Simulation summary

gas-phase abstraction Sc(Me-amd)3 + H → Sc(CH3NC(CH2)NCH3)(Me-amd)2 + H2, Me-amd: N,N'-dimethylacetamidinate by PW6B95-D3(BJ)//ωB97X-D3(BJ) (remark: the same calculation in ωB97M-V missed its lab check on activation energies) -> enthalpy of activation at 298 K (doublet pathway, from separated reactants) 20.8 kJ/mol